Simulation summary

- film of InGaP2 (100) (P-4m2) [zincblende (110)] on AgInS2 (110) (I-42d): r²SCAN+rVV10 with dielectric-dependent hybrid r²SCAN band edges (remark: not checked against measurements) valence-band edge of InGaP2 above that of AgInS2 0.60 eV, conduction-band edge of InGaP2 above that of AgInS2 0.74 eV
- Sn (100) (I41/amd)/CaPdF6 (01-12) (R-3) interface: r²SCAN+rVV10 (remark: this method failed a lab check: work of separation) work of interfacial separation 2.53 J/m²
- β-Si3N4/Si(111) interface with interstitial Fe, sheet concentration of 1.95×10¹⁴ atoms/cm²: HSE06 hybrid DFT (remark: another sort of site lies lower; energies inside the insulator are largely the cost of charging the slab; an idealized interface; this method failed its lab check) relative energy of an interstitial in bulk silicon (main interface site as zero) 0.45 eV, E_rel of the interface interstitial vs. the main interface site 0.00 eV, interfacial substitutional (N site) energy offset from the main interface site -0.75 eV
- crystalline Hf3MoN4/HfSiO4 interface, with 2 O/nm² at the interface: r²SCAN with HSE06 band edges (remark: a learned potential made the glass; doubtful) barrier height ΦBp 4.382 eV
- HfGa2/GaN (000-1): r2SCAN meta-GGA interfacial energy γ 0.92 J/m²
- ScCu on SiGe(110): r²SCAN with HSE06 band edges (remark: this method failed its lab check) barrier height ΦBn 0.51 eV, barrier height ΦBp 0.53 eV
- film of MnSe (100) (Fm-3m) on Na3PaF8 (001) (I4/mmm): r²SCAN+rVV10 with HSE06 band edges valence-band edge of MnSe above that of Na3PaF8 5.05 eV, conduction-band edge of MnSe above that of Na3PaF8 0.94 eV
- HfS2 monolayer in contact with ZrSiTe: r²SCAN+rVV10 unrelaxed interfacial cleavage energy 0.258 J/m², sheet-to-surface distance 3.463 Å, WF of the contact 4.912 eV, vacuum level shift on adding the 2D layer 0.263 eV
- Ti2GaN (0001) (P63/mmc)/CdSe (0001)A (P63mc) interface: r²SCAN+rVV10 (remark: this method failed a lab check: work of separation) work of interfacial separation 2.71 J/m²
- Ba2ZnAs2 (010) (Ibam)/TeO3 (10-11) (R-3c) interface: r²SCAN+rVV10 work of interfacial separation 2.68 J/m², shortest distance across the interface 1.76 Å, potential step due to the interface dipole -3.36 eV
- WN (10-10) (P-6m2)/FeAs2 (101) (Pnnm) interface: r²SCAN+rVV10 (remark: this method failed a lab check: work of separation) work of interfacial separation 2.28 J/m²
- film of AgInS2 (110) (I-42d) on AlGaAs2 (100) (P-4m2) [zincblende (110)]: r²SCAN+rVV10 (remark: not checked against measurements) valence-band edge of AgInS2 above that of AlGaAs2 -0.59 eV, conduction-band edge of AgInS2 above that of AlGaAs2 -1.17 eV
- NbGe2/GaAs (001): r²SCAN with HSE06 band edges (remark: this method failed a lab check: a barrier's change between two contacts on one III–V crystal; this method failed a lab check: a barrier's change between two nitrides or other such compounds on Si or Ge) barrier height ΦBn 0.71 eV, barrier height ΦBp 0.52 eV
- Sr3Ti/HfO2 interface: r2SCAN meta-GGA (remark: a learned potential made the glass; this method failed a lab check: effective work function on HfO₂) effective metal work function 3.309 eV
- crystalline Re3Al on amorphous ZrO2 with 4.5 O/nm² between them: r2SCAN meta-GGA (remark: a learned potential made the glass; this method failed its lab check) effective metal work function 4.359 eV
- Ta2AlC/Ge (110): r2SCAN meta-GGA interfacial energy γ 0.54 J/m²
- PdCu/β-Ga2O3 (001): r2SCAN meta-GGA interfacial energy γ 1.85 J/m²
- ScCu/6H-SiC (000-1): r2SCAN meta-GGA interfacial energy γ 1.03 J/m²
- P-4m2 CdZnTe2(100) [zincblende (110)] on I4mm BaSrTi2O6(100) [perovskite (110)]: r²SCAN+rVV10 work of interfacial separation 0.66 J/m², shortest distance across the interface 1.95 Å, potential step due to the interface dipole 1.11 eV
- YSi2 (10-10) (P6/mmm)/CaSnO3 (010) (Pnma) interface: r²SCAN+rVV10 shortest distance across the interface 1.67 Å, potential step due to the interface dipole 0.54 eV
- PdSe2 monolayer in contact with Pd (111): r²SCAN+rVV10 with HSE06 band edges (remark: this method failed a lab check: a barrier's change between two contacts, against spectra) barrier height ΦBn 1.015 eV, barrier height ΦBp 1.23 eV
- I4/mmm Sr3Ti2O7(001) on P-4m2 AlInAs2(001) [zincblende (100)]: r²SCAN+rVV10 work of interfacial separation 0.85 J/m², shortest distance across the interface 2.14 Å, potential step due to the interface dipole -3.08 eV
- film of ScAl3C3 (0001) (P63/mmc) on SnNb2O6 (100) (C2/c): r²SCAN+rVV10 with HSE06 band edges valence-band edge of ScAl3C3 above that of SnNb2O6 1.85 eV, conduction-band edge of ScAl3C3 above that of SnNb2O6 0.10 eV
- LiZn (100) (Fd-3m) on InSb (100) (F-43m): r²SCAN+rVV10 with HSE06 band edges (remark: this method failed a lab check: a barrier's change between two metals on one substrate) barrier height ΦBn -0.04 eV, barrier height ΦBp 0.13 eV
- Hf (0001) (P63/mmc)/CdS (0001)A (P63mc) interface: r²SCAN+rVV10 shortest distance across the interface 2.51 Å, potential step due to the interface dipole 0.76 eV
- Cd0.625Mg0.375Se0.875Te0.125/Hg0.4375Cd0.1875Mg0.375Se, (001) orientation, at the in-plane lattice constant of GaSb: HSE06+SOC conduction-band edge of Hg0.4375Cd0.1875Mg0.375Se above that of Cd0.625Mg0.375Se0.875Te0.125 -0.592 eV, valence-band edge of Cd0.625Mg0.375Se0.875Te0.125 above that of Hg0.4375Cd0.1875Mg0.375Se -0.018 eV, calculated Eg(Cd0.625Mg0.375Se0.875Te0.125) 1.840 eV, calculated Eg(Hg0.4375Cd0.1875Mg0.375Se) 1.230 eV
- Au/CdS (000-1): r²SCAN with HSE06 band edges (remark: this method failed a lab check: a barrier's change between two contacts on one III–V crystal; this method failed a lab check: a barrier's change between two nitrides or other such compounds on Si or Ge) barrier height ΦBn 0.26 eV, barrier height ΦBp 1.90 eV; vs measured: Au on CdS: Schottky barrier for electrons 0.8 eV (typical value)
- film of Ba3MgNb2O9 (11-20) (P-3m1) on TmN (100) (Fm-3m): r²SCAN+rVV10 with HSE06 band edges (remark: 4f levels left out) valence-band edge of Ba3MgNb2O9 above that of TmN -3.42 eV, conduction-band edge of Ba3MgNb2O9 above that of TmN -0.10 eV
- AgScO2 (01-12) (R-3m)/SnO2 (110) (P42/mnm) interface: r²SCAN+rVV10 work of interfacial separation 1.82 J/m², shortest distance across the interface 2.06 Å, potential step due to the interface dipole -2.29 eV
- Ti3Al (0001) (P63/mmc)/SiO2 (101) (I-42d) interface: r²SCAN+rVV10 shortest distance across the interface 1.97 Å
- TiIr3 on ZnTe(001): r2SCAN meta-GGA interfacial energy γ 1.05 J/m²
- two-layer CrSe2: r²SCAN+rVV10 (remark: this method failed a lab check: work of separation) interlayer separation energy 0.438 J/m²